{"compound": "monoclinic Ge4MoTi", "space_group": "#13", "system": "constrained to the TiMoSi4 lattice", "method": "BLYP", "density of states within about 0.4 eV of the Fermi level [states/eV per atom]": 0.460}